Simulation summary

Calculations on the conversion of adsorbed MoO(OH)I2 and adsorbed hydrogen into adsorbed MoOI2 and adsorbed H2O on Mo(111) with harmonic transition-state theory on optB88-vdW//rev-vdW-DF2 (remark: the same calculation in rev-vdW-DF2 missed its lab check on barriers; the barrier may be far too high, as the path may not begin at the reactant's lowest pose; probably too high; only an estimate, as no saddle converged) yield a log10 k_fwd (s⁻¹ per site, unit coverages) at 200 °C of -12.5, a log10 k_fwd (s⁻¹ per site, unit coverages) at 300 °C of -7.8 and a log10 k_fwd (s⁻¹ per site, unit coverages) at 400 °C of -4.6.
Calculations on the reaction Co(CH3CH(CH2)CH3)Cl* → CoCl* + CH3CH(CH2)CH3* on Al/Co-terminated CoAl(110) with harmonic transition-state theory on RPBE//rev-vdW-DF2 (remark: the program warned about an electronic state) yield a log₁₀ of the forward rate constant kf (s⁻¹) at 200 °C of 13.0, a log₁₀ of the forward rate constant kf (s⁻¹) at 300 °C of 13.1, a log₁₀ of the forward rate constant kf (s⁻¹) at 400 °C of 13.1 and a log₁₀(k_−1/s⁻¹), reverse step, per site with θ = 1 for each reacting adsorbate, T = 300 °C of 5.1.
With harmonic transition-state theory on r²SCAN+rVV10//rev-vdW-DF2, we obtain for the reaction between adsorbed cyclo[C(CH(CH3)2)CHCC(CH3)(O)CHCH] and adsorbed O that yields adsorbed cyclo[C(CH(CH2)(CH3))CHCC(CH3)(O)CHCH] and OH on Ru(10-15) (remark: the same calculation in rev-vdW-DF2 missed its lab check on barriers) a log10 k_fwd (s⁻¹ per site, unit coverages) at 200 °C of -1.2, a log10 k_fwd (s⁻¹ per site, unit coverages) at 300 °C of 1.2, a log10 k_fwd (s⁻¹ per site, unit coverages) at 400 °C of 2.8 and a log₁₀(k_−1/s⁻¹), reverse step, per site with θ = 1 for each reacting adsorbate, T = 300 °C of 0.8.
Calculations on MoO(OH)_ads + H_ads → MoO_ads + H2O_ads on Mo2N(001) (β phase, Mo/N-terminated) with harmonic transition-state theory on RPBE//rev-vdW-DF2 (remark: the program warned about an electronic state; the saddle is only one stage's, and another may be higher; DFT didn't follow the whole path) yield a log10 k_fwd (s⁻¹ per site, unit coverages) at 200 °C of -11.2, a log10 k_fwd (s⁻¹ per site, unit coverages) at 300 °C of -6.9, a log10 k_fwd (s⁻¹ per site, unit coverages) at 400 °C of -3.9 and a log₁₀(k_−1/s⁻¹), reverse step, per site with θ = 1 for each reacting adsorbate, T = 300 °C of 9.7.
Calculations on the reaction of adsorbed SiF with adsorbed H to give adsorbed HF and adsorbed Si on the (111) surface of NiSi terminated by both Ni and Si with harmonic transition-state theory on RPBE//rev-vdW-DF2 yield a log10 k_fwd (s⁻¹ per site, unit coverages) at 200 °C of -10.0, a log10 k_fwd (s⁻¹ per site, unit coverages) at 300 °C of -6.0, a log10 k_fwd (s⁻¹ per site, unit coverages) at 400 °C of -3.2 and a log₁₀(k_−1/s⁻¹), reverse step, per site with θ = 1 for each reacting adsorbate, T = 300 °C of 7.1.
With harmonic transition-state theory on rev-vdW-DF2, we obtain for H atom transfer from adsorbed C2H4 to the Si-terminated NiSi2(111) surface, leaving CH2CH* (remark: this method missed its lab check on barriers) a log₁₀ of the forward rate constant kf (s⁻¹) at 200 °C of -0.3, a log₁₀ of the forward rate constant kf (s⁻¹) at 300 °C of 2.0, a log₁₀ of the forward rate constant kf (s⁻¹) at 400 °C of 3.6, a log₁₀(k_−1/s⁻¹), reverse step, per site with θ = 1 for each reacting adsorbate, T = 300 °C of 3.9 and a log10 of the reactive sticking probability at 300 °C of -5.5.
With harmonic transition-state theory on r²SCAN+rVV10//rev-vdW-DF2, we obtain for the reaction CH2C* + O* → CHC* + OH* on Cu(111) (remark: the same calculation in rev-vdW-DF2 missed its lab check on barriers) a log10 k_fwd (s⁻¹ per site, unit coverages) at 200 °C of 5.6, a log10 k_fwd (s⁻¹ per site, unit coverages) at 300 °C of 6.9, a log10 k_fwd (s⁻¹ per site, unit coverages) at 400 °C of 7.8 and a log₁₀(k_−1/s⁻¹), reverse step, per site with θ = 1 for each reacting adsorbate, T = 300 °C of 3.0.
With harmonic transition-state theory on rev-vdW-DF2, we obtain for loss of a C atom from CCN* to the Al/Rh-terminated RhAl(110) surface, leaving CN* + C* (remark: this method missed its lab check on barriers; the surface itself rearranges; a lower path, on which other bonds change too, may exist) a log₁₀ of the forward rate constant kf (s⁻¹) at 200 °C of -4.2, a log₁₀ of the forward rate constant kf (s⁻¹) at 300 °C of -1.2, a log₁₀ of the forward rate constant kf (s⁻¹) at 400 °C of 0.9 and a log₁₀(k_−1/s⁻¹), reverse step, per site with θ = 1 for each reacting adsorbate, T = 300 °C of 1.4.
With harmonic transition-state theory on r²SCAN+rVV10//rev-vdW-DF2, we obtain for Ni(111): C2H6* → 2 CH3* (remark: the same calculation in rev-vdW-DF2 missed its lab check on barriers) a log₁₀ of the forward rate constant kf (s⁻¹) at 200 °C of -11.3, a log₁₀ of the forward rate constant kf (s⁻¹) at 300 °C of -7.3, a log₁₀ of the forward rate constant kf (s⁻¹) at 400 °C of -4.6, a log₁₀(k_−1/s⁻¹), reverse step, per site with θ = 1 for each reacting adsorbate, T = 300 °C of -7.8 and a log10 of the reactive sticking probability at 300 °C of -18.8.
Calculations on the bond scission of adsorbed SiH2F that gives SiHF* and H* on iridium (211) with harmonic transition-state theory on optB88-vdW//rev-vdW-DF2 (remark: the same calculation in rev-vdW-DF2 missed its lab check on barriers; a pose with a barely broken bond is lower; the saddle is mainly another motion than the bond's breaking) yield a log₁₀ of the forward rate constant kf (s⁻¹) at 200 °C of 11.7, a log₁₀ of the forward rate constant kf (s⁻¹) at 300 °C of 11.9 and a log₁₀ of the forward rate constant kf (s⁻¹) at 400 °C of 12.1.
With harmonic transition-state theory on optB88-vdW//rev-vdW-DF2, we obtain for Cl atom transfer from adsorbed AlH3Cl to the Al-terminated RuAl(100) surface, leaving AlH3* (remark: the same calculation in rev-vdW-DF2 missed its lab check on barriers) a log₁₀ of the forward rate constant kf (s⁻¹) at 200 °C of 6.8, a log₁₀ of the forward rate constant kf (s⁻¹) at 300 °C of 7.9, a log₁₀ of the forward rate constant kf (s⁻¹) at 400 °C of 8.7 and a log₁₀(k_−1/s⁻¹), reverse step, per site with θ = 1 for each reacting adsorbate, T = 300 °C of 9.6.
With harmonic transition-state theory on r²SCAN+rVV10//rev-vdW-DF2, we obtain for N(CH3)2* + SiI* formation from SiIN(CH3)2* on the (210) plane of TiSi with a terminating Si layer (unit cell edges b < c < a) (remark: the same calculation in rev-vdW-DF2 missed its lab check on barriers) a log₁₀ of the forward rate constant kf (s⁻¹) at 200 °C of 2.9, a log₁₀ of the forward rate constant kf (s⁻¹) at 300 °C of 4.8, a log₁₀ of the forward rate constant kf (s⁻¹) at 400 °C of 6.1 and a log₁₀(k_−1/s⁻¹), reverse step, per site with θ = 1 for each reacting adsorbate, T = 300 °C of 9.8.